Computed values

compound  symmetry  case  theory  remark  result
Na2KP(010)  Pmmn  slab thickness = 9.6 Å  DFT-HSE06  -  ionization potential 2.88 eV
Zn4HgTe5(100)  Imm2  slab thickness = 4.3 Å  DFT-HSE06  -  surface energy 0.18 J/m²
PdZr2Si2(100)  Immm  slab thickness = 5.7 Å  DFT (LDA)  -  work function 3.88 eV
Zn4Pd2Pt3  P-3m1  V(Pd)[0] defect, supercell size: 36 atoms, reference: pure elements  DFT-PBEsol  -  defect formation energy 1.29 eV
MoCs2F5  P4/mmm  Cs(i)[0] defect, 32-atom host supercell  DFT-PBEsol  doubtful  net spin moment of the cell 0.023 μB; largest spin moment on one atom 2.158 μB
WK3S4(001)  I-43m  slab thickness = 15.2 Å  DFT-PBEsol  -  surface energy 0.23 J/m²
Au4Y2Mg3(10-10)  P-3m1  slab thickness = 12.3 Å  DFT-HSE06  -  computed band gap 0.00 eV
Cd4SSeTe2  P-4m2  Te(Se)[0] defect, supercell size: 32 atoms, reference: pure elements  vdW-DF2  doubtful: it includes the strain energy of another functional's geometry  defect formation energy 0.72 eV
Ni3Mg2LiH9  P-3m1  -  DFT-PBEsol  -  energy of formation -0.30 eV per atom
AlRh2Mn(110)  Fm-3m  slab thickness = 6.3 Å  optB86b-vdW  doubtful  spin polarisation near the Fermi level 37.62 %
Rh4Sc3YTe4  P-43m  -  mBEEF  -  energy of formation -1.24 eV per atom
Ir2FeTi3  P4/mmm  -  PET-OMat-S (machine-learned potential)  without LO-TO splitting  top optical phonon 303 cm⁻¹
Y2RuIn3  P63/mmc  neutral Ru interstitial, 36-atom cell  DFT-HSE06  -  density of states within about 0.4 eV of the Fermi level 0.403 states/eV per atom
Na2CdBr4  Cmmm  Rb substituting for Na, 1 in 8  PET-MAD-S 1.6 (machine-learned potential)  -  substitution energy -0.03 eV
Co2PuSi2  Fmmm  V(Si)[0] defect, 30-atom host supercell  DFT-PBEsol  -  density of states within about 0.4 eV of the Fermi level 1.813 states/eV per atom; spin polarisation near the Fermi level -1.06 %; net spin moment of the cell 0.392 μB; largest spin moment on one atom 4.615 μB
MoAg2Br6  R-3  -  rVV10  -  energy of formation -0.70 eV per atom
CoRuCaSi2  I-4m2  Pt(Co) defect, 1/5 substitution  DFT-PBEsol  -  density of states within about 0.4 eV of the Fermi level 0.477 states/eV per atom
Rh3Cr  -  (100)-cut slab, with a thickness of about 8 Å  DFT (LDA)  -  net moment 0.36 μB per atom
CsCl-type TmAu  Pm-3m  -  DFT-PBEsol  -  net moment 0.65 μB per atom
GaAlInP2As  C2  -  SOGGA  -  volume 22.5 Å³ per atom
CuMgAs(11-20)  P3m1  slab thickness = 4.1 Å  DFT-r2SCAN  -  surface energy 0.79 J/m²
LiCu3Cl4  I-42m  -  DFT-HSE06  -  volume 20.3 Å³ per atom
CdZn3Se2Te2  Cm  -  DFT-HSE06  -  volume 27.5 Å³ per atom
InB4P5  Cm  P(i)[0] defect, 30-atom host supercell  DFT-r2SCAN  -  density of states within about 0.4 eV of the Fermi level 0.083 states/eV per atom